Simulation summary

- rhombohedral Sb2Te3 [R-3m], Ni on Sb's site: DD-RSH-CAM (remark: this charge state isn't settled) distance between Ni and its nearest neighbor Te in the -1 charge state 2.82 angstrom, displacement of Ni from the lattice site in charge state -1 0.19 angstrom